crystal, case, functional, remark, result
clean W(110) surface, "Si atom (bonded to 4 W of the surface) of reacted SiI4 (split into Si (on W) and 4 × I (on W)), coverage 0.88 × 10¹⁴ cm⁻²", r2SCAN on r2SCAN+rVV10 geometries, other products may be lower, "Bader charge of Si (ground state) -0.24 e; Bader charge of Si (with the core hole, counting its charge) -0.80 e; adsorbate's gain of Bader electrons with the core hole (which overstates the charge transfer) 1.54"
"dimer-reconstructed Si0.5Ge0.5(100) bearing OH on Si and H on Ge in all dimers, in an alternating left-right pattern along the row", "surface Si atom (bonded to Si and 2 Ge, and to C of the adsorbate; 1.5 Å below the adsorbate-free surface's top heavy atom) beside reacted AlEt3 (split into C4H11AlO (with OH from the slab, with no bond to the surface) and C2H5 (on Si)), coverage 0.82 × 10¹⁴ cm⁻²", r2SCAN on r2SCAN+rVV10 geometries, one random arrangement of the alloy; other products may be lower, "Bader charge of Si (ground state) 0.92 e; Bader charge of Si (with the core hole, counting its charge) -0.27 e"